ScBiO₃ (space group Cc, #9) / PBE0 / calculated direct band gap 4.941 eV
InSbS₃ (space group C2/m, #12), -0.5% (100) biaxial strain / DD-RSH-CAM / calculated direct band gap 2.055 eV
Mg₂In₂BrCl₅ (space group I4/mmm, #139) / GAM / direction-averaged hole mass mh (harmonic mean) 0.867 mₑ / polycrystalline shear modulus in the Voigt-Reuss-Hill approximation 15.48 GPa / Young's modulus E in the Hill approximation 39.85 GPa / frequency of the highest optical mode at Γ in the computed cell 257.9 cm-1 / Poisson's ratio from the Hill-averaged bulk and shear moduli 0.287 / longitudinal acoustic velocity (polycrystalline average) 3.965 km/s
La₆N₂Se₃S (space group C2, #5) / BLYP (remark: doubtful: it includes the strain energy of another functional's geometry) / E_f -1.88 eV per atom
Ca₂SeH₂ (space group I4/mmm, #139), at the lattice parameters of Sr₂SeH₂ / r2SCAN (remark: without LO-TO splitting) / highest-frequency Γ mode without LO–TO splitting 899 cm-1
Ge₅Si₇ (space group P3m1, #156) / r2SCAN (remark: without LO-TO splitting) / highest-frequency Γ mode without LO–TO splitting 491 cm-1
Ru₂CuAl (space group P4mm, #99), at the lattice parameters of Ag₂CuAl / PBEsol / electronic density of states near the Fermi level (within about 0.2 eV) 0.507 states/eV per atom / avg. Fermi velocity vF 2.053 10⁵ m/s / intraband plasma frequency ωp (isotropic average) 2.398 eV / unscreened plasma energy in the basal plane 2.665 eV / Drude plasma energy ħω_p along the c axis 1.746 eV / ρ0λ averaged over transport directions 35.93 10⁻¹⁶ Ω m²
LaYMn₂Rh₂P₄ (space group C222, #21) / PBEsol / Debye temperature from elastic wave velocities 477.9 K
Ba₂Sc₂O₅ (space group P4/mmm, #123) / PBEsol / calculated direct band gap 1.581 eV
SrAgBr₆ (space group P1̄, #2) / PBEsol / cell volume per atom 34.3 Å^3/atom
VPd5 (space group Cmmm) / PBEsol / cell volume per atom 14.2 Å^3/atom
CaGeF6 (space group Fm-3m) / r2SCAN / cell volume per atom 16.6 Å^3/atom
Zr₂Cu₂GeSiSb₂ (space group P4̄m2, #115) / LDA / electronic density of states near the Fermi level (within about 0.2 eV) 0.228 states/eV per atom
Sc₂Ru₃Sn (space group P3̄m1, #164) / RPA@r²SCAN / E_f -0.55 eV per atom
VIr₂Zn (space group P4/mmm, #123), 8 GPa / r2SCAN / cell volume per atom 13.3 Å^3/atom
SrGe₂Br₆ (space group C2/m, #12) / r²SCAN+rVV10 (remark: doubtful) / lowest optical phonon frequency at Γ (imaginary shown as negative) -59.61 cm-1
Ga₃AlSb₄ (space group P4̄m2, #115) / r2SCAN / lowest optical phonon frequency at Γ (imaginary shown as negative) 53.03 cm-1 / lattice thermal conductivity (κxx + κyy + κzz)/3 at 300 K 36.83 W m-1 K-1 / κ_lat ⊥ c at 300 K 37.31 W m-1 K-1 / average lattice thermal conductivity of the isotopically pure crystal at 300 K 37.59 W m-1 K-1
Nb2W5 (space group R-3m), +0.5% biaxial strain in the (0001) plane / PBEsol / electronic density of states near the Fermi level (within about 0.2 eV) 0.391 states/eV per atom / E_strain 1.038 meV/atom / mean biaxial stress (tension positive) 2.136 GPa
SbBN2 (space group P-4m2) / PBEsol / theoretical density 6.444 g/cm^3 / average nearest-neighbour interatomic distance 1.785 Å / cell parameter a 2.822 Å / c-axis lattice parameter 5.195 Å / Sb-site bond length averaged over the 4 nearest neighbours 2.300 Å
SrAcAlO₄ (space group I4mm, #107) / AM05 / calculated band-gap energy 3.15 eV
Mg2Cd3ZnS6 (space group P-4m2) / r2SCAN / direction-averaged hole mass mh (harmonic mean) 0.555 mₑ
PbMgSnS₃ (space group Imm2, #44) / MACE-MPA-0 (machine-learned potential) / cell volume per atom 23.6 Å^3/atom
Cs2CdZnF6 (space group Fm-3m) / PET-MAD-S 1.6 (machine-learned potential) / E_f -2.78 eV per atom
InAl₃Ga₃P₄Sb₃ (space group Cm, #8), -1.5% (001) biaxial strain / PBEsol / cell volume per atom 23.8 Å^3/atom